Calculated properties

gaseous Fe(CO)3(py) (name: tricarbonyl(pyridine)iron) was studied in ωB97M-V//ωB97X-D3(BJ) (remark: not checked against measurements; a ground state's spin is unsure), where its adiabatic ionisation potential (AIP) equals 5.82 eV. Within r2SCAN-D4//ωB97X-D3(BJ), gaseous WCl5(NiPr2) (name: pentachloro(diisopropylamido)tungsten) (remark: not checked against measurements; the ion is at best metastable) is found to have an adiabatic ionisation potential (AIP) of 8.27 eV. Within ωB97M-V//ωB97X-D3(BJ), gaseous Co(thf) (name: (tetrahydrofuran)cobalt) (remark: not checked against measurements) is found to have an adiabatic ionisation potential (AIP) of 5.67 eV. gaseous Al(CH2SiMe3)Cl2 (name: dichloro(trimethylsilylmethyl)aluminium) was studied in CCSD(T)//ωB97X-D3(BJ) (remark: not checked against measurements), where its first adiabatic ionization energy (cation relaxes to a rearranged structure) equals 9.12 eV, its adiabatic electron affinity (AEA) equals 0.94 eV and its vertical detachment energy of the anion equals 2.01 eV. Within CCSD(T)//ωB97X-D3(BJ), gaseous Ge(GeH3)Cl3 (name: trichloro(germyl)germane) (remark: not checked against measurements) is found to have an adiabatic ionisation potential (AIP) of 9.90 eV, a vertical EA of 0.21 eV, an adiabatic electron affinity (AEA) of 1.33 eV and a vertical detachment energy of the anion of 3.22 eV. gaseous Sc(OH)(OiPr) (name: hydroxo(isopropoxo)scandium) was studied in ωB97M-V//ωB97X-D3(BJ) (remark: not checked against measurements), where its adiabatic ionisation potential (AIP) equals 5.71 eV. Within r2SCAN-D4//ωB97X-D3(BJ), gaseous Co(SiH3)(CO) (name: carbonyl(silyl)cobalt) (remark: not checked against measurements) is found to have a first adiabatic ionization energy (cation relaxes to a rearranged structure) of 7.48 eV. gaseous Mg(hfac) (name: (hexafluoroacetylacetonato)magnesium) was studied in ωB97M-V//ωB97X-D3(BJ) (remark: not checked against measurements), where its adiabatic ionisation potential (AIP) equals 6.64 eV.